First-principles data

LAK on r2SCAN geometries run on hexagonal GaN (P63mc) with Cl substituting for 2.78% of the N atoms (1.2×10²¹ cm⁻³), periodic array of neutral dopants, at the undoped r2SCAN lattice, no spin-orbit coupling (remark: not checked against measurements) finished: Fermi level above the conduction band edge (undoped host with as many electrons in jellium) = 1.775 eV
r2SCAN run on F_O-doped Zn₂SnO₄ (P₄₁₂₂) at 3.12% site fraction, 1.5×10²¹ F/cm³, periodic array of neutral dopants, site beside 3 Zn and 1 Sn, at the undoped r2SCAN lattice, site symmetry 1, no spin-orbit coupling (remark: not checked against measurements; another form is close in energy, and other methods may prefer it) finished: Fermi level above the conduction band edge (undoped host with as many electrons in rigid bands) = 1.380 eV, density of states at the Fermi level (undoped host with as many electrons in rigid bands) = 2.2e+21 per eV per cm³
TASK on r2SCAN geometries run on bulk SnO₂ (P42/mnm) in which I substitutes for 2.08 mol% of the O (dopant density 1.1×10²¹ cm⁻³), periodic array of neutral dopants, at the undoped r2SCAN lattice, site symmetry m, no spin-orbit coupling (remark: not checked against measurements; another form is close in energy, and other methods may prefer it; the Fermi level is uncertain) finished: Fermi level above the conduction band edge = 1.218 eV
r2SCAN run on Br_S-doped cubic ZnS (F-43m) at 3.12% S-site occupancy (8.0×10^20 cm^-3), periodic array of neutral dopants, at the undoped r2SCAN lattice, no spin-orbit coupling (remark: not checked against measurements) finished: Fermi level above the conduction band edge (undoped host with as many electrons in rigid bands) = 1.010 eV, density of states at the Fermi level (undoped host with as many electrons in rigid bands) = 2.2e+21 per eV per cm³
r2SCAN run on In-doped MgZnO₂ (Pmc2₁) with 3.12% of the Zn sites replaced by In (6.6×10²⁰ cm⁻³), ordered alloy, periodic array of neutral dopants, at the undoped r2SCAN lattice, no spin-orbit coupling (remark: not checked against measurements) finished: Fermi level above the conduction band edge (undoped host with as many electrons in rigid bands) = 0.752 eV, density of states at the Fermi level (undoped host with as many electrons in rigid bands) = 1.6e+21 per eV per cm³
r2SCAN run on bulk GaP (F-43m) in which 3.12% of the phosphorus sites are occupied by sulfur (impurity density 7.7×10²⁰ cm⁻³), periodic array of neutral dopants, at the undoped r2SCAN lattice, no spin-orbit coupling (remark: not checked against measurements; the sampled k-points may miss some valleys) finished: Fermi level above the conduction band edge (undoped host with as many electrons in jellium) = 0.216 eV
HSE06 on r2SCAN geometries run on GaP (F-43m) with Se on 3.12% of the P sites (7.7×10²⁰ cm⁻³), periodic array of neutral dopants, at the undoped r2SCAN lattice, no spin-orbit coupling (remark: not checked against measurements; the sampled k-points may miss some valleys) finished: Fermi level above the conduction band edge (undoped host with as many electrons in jellium) = 0.232 eV
r2SCAN run on 3C polytype of SiC (F-43m) with selenium substituting for 3.12% of the carbon at a dopant density of 1.5×10²¹ cm⁻³, periodic array of neutral dopants, at the undoped r2SCAN lattice, no spin-orbit coupling (remark: not checked against measurements) finished: Fermi level above the conduction band edge (undoped host with as many electrons in rigid bands) = 0.960 eV, density of states at the Fermi level (undoped host with as many electrons in rigid bands) = 5.6e+21 per eV per cm³
r2SCAN run on bulk GaSb (F-43m) in which 1.56% of the antimony sites are occupied by tellurium (impurity density 2.7×10²⁰ cm⁻³), periodic array of neutral dopants, at the undoped r2SCAN+rVV10 lattice, no spin-orbit coupling (remark: not checked against measurements) finished: Fermi level above the conduction band edge (undoped host with as many electrons in rigid bands) = 0.424 eV, density of states at the Fermi level (undoped host with as many electrons in rigid bands) = 1.9e+21 per eV per cm³
LAK on r2SCAN geometries run on InN (P63mc) with O on 6.25% of the N sites (2.0×10²¹ cm⁻³), periodic array of neutral dopants, at the undoped r2SCAN lattice, no spin-orbit coupling (remark: not checked against measurements) finished: Fermi level above the conduction band edge (undoped host with as many electrons in jellium) = 2.031 eV
r2SCAN run on cubic In₂O₃ (space group Ia-3) in which Br replaces 1.04% of the O atoms (4.8×10²⁰ cm⁻³), periodic array of neutral dopants, at the undoped r2SCAN lattice, no spin-orbit coupling (remark: not checked against measurements) finished: Fermi level above the conduction band edge = 0.843 eV
r2SCAN run on Sn-doped BP (F-43m, 6.25% of B sites substituted, 2.7×10²¹ cm⁻³), periodic array of neutral dopants, at the undoped r2SCAN lattice, no spin-orbit coupling (remark: not checked against measurements) finished: Fermi level above the conduction band edge (undoped host with as many electrons in rigid bands) = 0.468 eV, density of states at the Fermi level (undoped host with as many electrons in rigid bands) = 9.4e+21 per eV per cm³